First-principles data

We ran r2SCAN meta-GGA on SrCa3Sb4S8F4 [P1] and found that its electronic permittivity by r2SCAN is 7.22.